First-principles data

Formula	Symmetry	Case	Functional	Remark	Result
Ru	P6$_3$/mmc, #194	step edge parallel to [-12-10] (vicinal tilt toward (0001)) between (10-11) terraces, vicinal surface: (20-23), unreconstructed, step height: one layer, terrace width: 10.8 Å, terrace termination: short d$_{12}$, edge termination: 2nd lowest PBEsol energy, min. CN: 7 (Ru), site average: Ru atoms with CN 8, r$_{cut}$ = 3.15 Å	DFT-PBEsol	-	outward displacement from the bulk site (normal to the vicinal surface) -0.10 Å; mean change in its bond lengths from the bulk -1.6 %; centre of its occupied d states (relative to the Fermi level) -2.63 eV
the gas-phase dissociative ionization e⁻ + CHF2CF2 → C2HF3 + F⁺ + 2 e⁻	-	parent molecule: 1,1,2,2-tetrafluoroethyl radical	B2GP-PLYP-D3(BJ)//ωB97X-D3(BJ)	not checked against measurements	thermochemical threshold energy at 0 K 19.89 eV
gas-phase reaction SiF2Cl2 → SiFCl2 + F	-	-	a collision-limit estimate on PBE0-D3(BJ)	not checked against measurements	log10 of an upper bound on the high-pressure rate constant in s⁻¹ (200 °C) -51.5; log10 of an upper bound on the high-pressure rate constant in s⁻¹ (300 °C) -39.4; log10 of an upper bound on the high-pressure rate constant in s⁻¹ (400 °C) -30.9
hexafluoroacetylacetone (enol) adsorbed on TiN(111), with a full layer of O in the places of the next N, and H on one O in three	-	coverage 1.08 per nm², intact	r2SCAN+rVV10	an idealized termination; a bond of the surface opens	deformation energy of the surface 2.93 eV; deformation energy of the adsorbate 1.30 eV; interaction energy of the deformed adsorbate and surface -5.53 eV; nonlocal dispersion term of the adsorption energy -0.45 eV
hydroxylated α-Al2O3(0001), with 15.3 bridging OH per nm²	-	ordered monolayer of the silanetriol C2H8O3Si (O-H* + R-Si(OH)3 → O-Si(OH)2R* + H2O, R = ethyl)	r2SCAN+rVV10 on rev-vdW-DF2 geometries	this kind of calculation missed its lab check; the silanes aren't cross-linked	packing density with the lowest energy per molecule (out of 3.41 and 5.11) 3.41 molecules/nm²
Si$_3$N$_4$ (amorphous, surface NH$_2$: 4.3 nm⁻², surface NH: 4.3 nm⁻²)	-	etch step (*N)2SiF2 + H2O(g) → (*N)SiF2(OH) + *NH (H2O breaking the Si-N back bond; once the site has reacted with 1 HF; the site also has a dative bond to *NH), at the Si that starts bonded to F at 1.64, F at 1.68, N at 1.86, N at 1.96 and N at 1.97 Å, whose 1.96 Å bond breaks, 1.16 nm² cell	RPBE//r2SCAN+rVV10	r2SCAN+rVV10 missed its lab check on barriers; a barrierless path may exist; a higher saddle may lie on the way; its edge-sharing tetrahedra may be unusually reactive; one patch of a glass that a learned potential made; one site of one small amorphous model; the saddle covers only a later part of the step; the surface is metastable, as it has a lower form	activation barrier (from the adsorbed state) 1.33 eV; transition-state energy (relative to the separated reactants) 1.11 eV
amorphous HfO2 with 6.7 OH per nm²	-	reaction [C2H3O2]* + Hf(MeCp)2Me(OMe) → Me* + [C2H3O2]Hf(MeCp)2(OMe)* (Hf(MeCp)2Me(OMe) = methoxo(methyl)bis(methylcyclopentadienyl)hafnium) at a full inhibitor layer of acetic acid (bound by AcOH + OH* → C2H3O2* + H2O; 6.7 per nm²), less one molecule per cell,, 1.19 nm² cell	rev-vdW-DF2//r2SCAN+rVV10	not checked against measurements; one patch of a glass that a learned potential made	transition-state energy (relative to the separated reactants) 1.15 eV; activation barrier (from the adsorbed state) 1.84 eV; reaction energy (from the separated reactants to the adsorbed products) 0.69 eV
AlHf	Cmcm, #63	missing hafnium atom (VHf)	PBEsol + dilute-defect thermodynamics	not checked against measurements	effective formation energy at low temperature (stoichiometric crystal) 2.95 eV
reaction AlH2(acac)* → AlH(acac)* + H* on Ni(111)	-	acac: acetylacetonate	r2SCAN+rVV10//rev-vdW-DF2	the same calculation in rev-vdW-DF2 missed its lab check; a bond is so stretched that an adsorbate may be little more than its pieces; a pose with a barely broken bond is lower	activation barrier from the adsorbed reactant 0.00 eV
zinc blende GaSb	-	hafnium substitutional on gallium (HfGa), chemical potentials referenced to the elemental phases	DFT-HSE06	an unsure finite-size correction; a hybrid suits this metal reservoir poorly; not checked against measurements	formation energy with Fermi level in mid gap 1.61 eV; most stable charge with Fermi level in mid gap 1 e; formation energy with Fermi level at valence band top (charge +1) 1.17 eV; formation energy with Fermi level at valence band top (charge 0) 1.98 eV; formation energy with Fermi level at valence band top (charge -1) 2.81 eV
an isolated pair of neutral B and Nb atoms	-	lowest electronic state found, head-on collision, by centre-of-mass energy	scalar-relativistic Hartree-Fock	not checked against measurements	distance of closest approach (at 3 eV) 1.499 Å; distance of closest approach (at 10 eV) 1.265 Å; distance of closest approach (at 30 eV) 1.043 Å; distance of closest approach (at 100 eV) 0.800 Å; distance of closest approach (at 300 eV) 0.580 Å; distance of closest approach (at 1000 eV) 0.3783 Å
clean W(110)	-	full inhibitor layer of 1,3-diisopropylimidazol-2-ylidene (bound by IiPr → C9H15N2* + ½ H2), A = 1.48 nm², θ = 1.3 molecules nm⁻²	RPBE//r2SCAN+rVV10	r2SCAN+rVV10 missed its lab check on layers' densities and losses	mean reaction energy per molecule -0.71 eV; reaction energy of putting back the most weakly held molecule -0.52 eV
amorphous-phase InGaZnO$_4$	-	13 non-hydroxyl O atoms (those within 4 Å of the defect) at interstitial H (charge -1; as a hydroxyl; nearest metals Ga at 2.4 Å, Ga at 2.5 Å, Zn at 2.8 Å, Ga at 2.9 Å and Ga at 3.1 Å)	DFT-r2SCAN	not checked against measurements; a learned potential made the glass; metals trap two of the electrons, and in HSE06 such forms are almost never as stable as charge +1; without the cell's charged background, about 0.2 eV higher per unit of positive charge	mean initial-state O 1s binding-energy shift (relative to the same atoms without the defect) -0.05 eV
methylated amorphous SiO$_2$ with 2.8 Si-CH$_3$/nm² and 1.4 OH/nm² (model of SiOCH)	-	reaction O-[C3H9Si]* + TiBr4 → O-TiBr3* + [C3H9Si]Br at a full inhibitor layer of (dimethylamino)trimethylsilane (bound by SiMe3(NMe2) + H* → SiC3H9* + C2H7N; 0.7 per nm²), surface cell area 1.45 nm², p = 10 Pa	transition-state theory on r2SCAN+rVV10	not checked against measurements; one patch of a glass that a learned potential made; the slab may have a lower form; with estimated vibrations	log10 of the prefactor of the reaction from the adsorbed state in s⁻¹ (400 °C) 13.1; log10 of the rate constant of the reaction from the adsorbed state in s⁻¹ (400 °C) -0.4
the reaction Ni(Cp)* → Ni* + (Cp)* on Al/Ni-terminated NiAl(110) precovered with 12.8 Al per nm²	-	0.94 nm² cell	rev-vdW-DF2	this method missed its lab check on clean surfaces' barriers; the barrier may be too high, as the path starts above the reactants' lowest state; the saddle is mainly another motion than the bond's breaking	activation barrier from the adsorbed reactant 0.99 eV
diamond cubic Si	-	iron–zinc complex (Fe$_{\mathrm{i}}$–Zn$_{\mathrm{Si}}$), charge 0, spin 2, about Cs symmetry, nucleus: Fe with 1 Zn at 2.41 Å and 9 Si at 2.48 to 2.91 Å, part of the defect and with the most spin	r2SCAN on HSE06 geometries	transition-metal guests' couplings missed their lab check; the orbital term is left out, and may be large	isotropic ⁵⁷Fe hyperfine coupling a -6.62 MHz; axial ⁵⁷Fe hyperfine coupling b (A∥ = a + 2b) -1.45 MHz